Computed values

galena (lead sulphide) (Fm$\bar{3}$m), (001) face, 8.8 Å slab by LAK (remark: doubtful: it includes the strain energy of another functional's geometry) -> surface formation energy 0.27 J m⁻²
B3 magnesium selenide(110) slab, 8.4 Å slab by SevenNet-0+D3(BJ) (machine-learned potential) -> surface formation energy 0.69 J m⁻²
WC-type tantalum(III) nitride(11$\bar{2}$0) slab, 7.3 Å slab by WC (remark: doubtful: it includes the strain energy of another functional's geometry) -> surface formation energy 3.67 J m⁻²
zinc blende aluminum monophosphide(110) slab (F$\bar{4}$3m), 9.7 Å slab by PBEsol -> surface formation energy 1.00 J m⁻²
KInS$_2$(11$\bar{2}$0) slab (R$\bar{3}$m), 7.8 Å slab by PET-MAD-S 1.6 (machine-learned potential) -> surface formation energy 0.29 J m⁻²
GeSiO$_4$(001) slab (P2$_1$), 7.0 Å slab by PET-OMat-S (machine-learned potential) -> surface formation energy 1.40 J m⁻²
potassium hexafluororhodate(IV) (P$\bar{3}$m1), (10$\bar{1}$0) face, 9.9 Å slab by SevenNet-l3i5 (machine-learned potential) -> surface formation energy 0.20 J m⁻²
AgY (Pm-3m), (110) surface, 15.2 Å film by PBEsol -> surface formation energy 1.12 J m⁻²
Lu (P63/mmc), (0001) surface, 8.2 Å film by PBE -> surface formation energy 1.13 J m⁻²
MgAg$_2$(001) slab (Cmcm), 9.5 Å slab by PET-OMAD-S (machine-learned potential) -> surface formation energy 0.91 J m⁻²
CuPt-ordered AlGaAs$_2$(11$\bar{2}$0) slab, 6.0 Å slab by PBEsol -> surface formation energy 0.80 J m⁻²
WC-type niobium(III) nitride(11$\bar{2}$0) slab (P$\bar{6}$m2), 14.8 Å slab by MACE-MPA-0 (machine-learned potential) -> surface formation energy 2.40 J m⁻²